{"compound": "ordered In0.2Al0.8P0.6As0.4", "space_group": "I-4m2, no. 119", "system": "same cell size and shape as InGa4P3As2", "method": "DFT-HSE06", "lowest zone-center optical phonon frequency (negative if imaginary) [cm^-1]": 59.75}
{"compound": "MgBeSi2As4", "space_group": "I-4, no. 82", "method": "DFT-r2SCAN", "harmonic mean of the directional hole effective masses [mₑ]": 0.270, "arithmetic mean of the Voigt and Reuss shear moduli [GPa]": 43.73, "polycrystalline Young's modulus (Hill) [GPa]": 109.6, "C11 [GPa]": 115.2, "C12 [GPa]": 50.75}
{"compound": "Cd2InN", "space_group": "R-3m, no. 166", "method": "SevenNet-l3i5 (machine-learned potential)", "remark": "without LO-TO splitting", "top zone-centre optical mode [cm^-1]": 307}
{"compound": "BaPBiO6", "space_group": "P312, no. 149", "system": "same cell size and shape as BaVBiO6", "method": "DFT-r2SCAN", "remark": "doubtful", "static dielectric constant": 14.7}
{"compound": "Ni2AuSi", "space_group": "P4/mmm, no. 123", "method": "WC", "cell volume per atom [Å³/atom]": 12.4}
{"compound": "ordered Ta0.75Nb0.25CoSi", "space_group": "P-43m, no. 215", "method": "DFT-r2SCAN", "effective mass of electrons [mₑ]": 0.27}
{"compound": "Ta2AgCu", "space_group": "P4mm, no. 99", "method": "LAK", "near-Fermi-level density of states (DOS, window half-width ≈ 0.2 eV) [states/eV per atom]": 0.875, "mean Fermi velocity ⟨vF⟩ [10⁵ m/s]": 3.905}
{"compound": "ordered Hg0.25Mg0.75Se0.75Te0.25", "space_group": "P3m1, no. 156", "system": "under biaxial strain of +1.2% in the (11-20) plane", "method": "DFT-PBEsol", "remark": "without LO-TO splitting", "top zone-centre optical mode [cm^-1]": 283}